Calculated properties

* RbReN2F2 [#15]: PET-MAD-S 1.6 (machine-learned potential) volume 17 Å³ per atom
* Co3Al8 [C2/m], (100) surface, 4.0 Å film: DFT-r2SCAN density of states within about 0.2 eV of the Fermi level 0.920 states/eV per atom
* (11-20)-oriented PdAu surface [#166], 5.6 Å film: DFT-PBEsol work function 5.2 eV
* Sc5InN6 [#12]: PET-OMat-S (machine-learned potential) (remark: without LO-TO splitting) highest zone-center phonon 606 cm⁻¹
* Ti2ReB2 [#127], chromium-on-rhenium substitution, 1 in 6: MACE-MPA-0 (machine-learned potential) substitution energy 0.9 eV
* (001)-oriented FeCoSi4 surface [#12], 12.9 Å film: DFT-PBEsol (remark: doubtful) density of states within about 0.2 eV of the Fermi level 0.575 states/eV per atom
* CaZnCd2O4 [#111]: DFT-PBE hole mass (harmonic mean over directions) 0.900 m_e, energy of mixing from ZnCd3O4 and Ca3ZnO4 in the P-43m structure -19.17 meV/atom
* Be3Ga [#187]: DFT-PBEsol density of states within about 0.4 eV of the Fermi level 0.211 states/eV per atom
* TiSi (titanium monosilicide) [#65], (010) face, 10.3 Å film: DFT-PBEsol density of states within about 0.2 eV of the Fermi level 0.722 states/eV per atom
* InAs, (110) film, about 9 Å thick: HSE06@PBE calculated smallest direct gap 1.271 eV
* Mo4AlS8 [#119], bromine-on-sulfur substitution (3-fold site), 1 in 16: DFT-r2SCAN (remark: doubtful: the cell's symmetry or starting geometry may have kept it from a lower structure) substitution energy 0.6 eV
* Ir6Pt [R-3m]: PET-MAD-S 1.6 (machine-learned potential) formation energy 0.0 eV per atom
* (110)-oriented Li3PS2Se2 surface [#42], 14.4 Å film: DFT-PBEsol ionization energy 6.0 eV
* (110)-oriented HfTiN2 surface [#123], 4.4 Å film: DFT-PBE work function 2.7 eV
* SnSb (tin antimonide) [#119], (100) face, 11.9 Å film: DFT-r2SCAN (remark: doubtful: it includes the strain energy of another functional's geometry) surface energy 0.2 J/m²
* MgMnZn2Cl8, two-dimensional (2D) nanosheet: DFT-r2SCAN electron affinity 3.6 eV
* reidite (ZrSiO4) [I41/a], (001) surface, 5.2 Å film: MACE-MPA-0 (machine-learned potential) surface energy 0.8 J/m²
* hexagonal zinc selenide: DFT-PBEsol formation energy -0.7 eV per atom; vs experimental value: ZnSe (F-43m): formation enthalpy = -159.1 kJ/mol, or -0.8245 eV/atom (298 K)
* CrCo2Si [Fm-3m], (110) surface, 5.9 Å film: optB88-vdW work function 4.7 eV
* AlGaO3 [#161]: DFT-PBEsol lattice constant a 4.890 Å, lattice constant c 13.20 Å, density 5.273 g/cm³, mean distance to the nearest neighbour 1.885 Å, mean distance from Al to its 6 nearest neighbours 1.923 Å
* (10-11)-oriented PtTe surface [#166], 6.8 Å film: DFT-PBEsol work function 4.4 eV
* (110)-oriented zinc-blende silicon carbide surface, 14.0 Å film, hydrogen-capped: RPBE+D3 ionization energy 5.0 eV
* Mg2SnBr6, two-dimensional (2D) nanosheet: DFT-PBEsol ionization energy 6.5 eV
* ZrTiSi2 [Pmn21], (100) surface, 7.4 Å film: PET-OMat-S (machine-learned potential) surface energy 1.8 J/m²